Computed values

| Compound | Case | Method | Remark | Result |
|---|---|---|---|---|
| interstitially dissolved N at the [1-10] symmetric tilt Σ3 (112) grain boundary in CsCl-type RuAl | area per solute atom of 0.87 nm² | RPBE | not checked against measurements | segregation energy at the most stable site, relative to an interstitial site in bulk RuAl (negative = favourable) -0.96 eV |
| interstitial B at the coincidence interface of RuAl(110) with Ti-terminated TiN(111) | one solute atom per 1.64 nm², matched at 13:21 surface cells, rotated by 11.3°, TiN strained by 1.7% and -1.2% | RPBE | not checked against measurements; an idealized interface, with no sites tried inside the TiN | segregation energy at the most stable site, relative to an interstitial site in bulk RuAl (negative = favourable) -0.95 eV |
| RuAl(110) / cubic 3C-SiC(111) (Si-terminated) coincidence interface containing interstitial B | most stable interstitial site, 1.64 nm² per solute atom, 13:20 coincidence of surface unit cells, 16.1° in-plane rotation, strain in SiC of 0.8% and -1.3% | r²SCAN | not checked against measurements; an idealized interface, with no sites tried inside the SiC; the host has moments that may be an artifact | segregation energy relative to an interstitial site in bulk RuAl (negative = favourable) -1.40 eV |
| interstitial F at the metastable form of the coincidence interface of RuAl(110) with O-terminated α-quartz SiO2(0001) | one solute atom per 1.26 nm², matched at 10:6 surface cells, rotated by 0°, SiO2 strained by 1.1% and -1% | PBEsol | not checked against measurements; an idealized interface, with no sites tried inside the SiO2; the partner has distorted; the clean interface may be only metastable; the interface was relaxed in a higher electronic state | segregation energy at the most stable site, relative to an interstitial site in bulk RuAl (negative = favourable) -5.21 eV |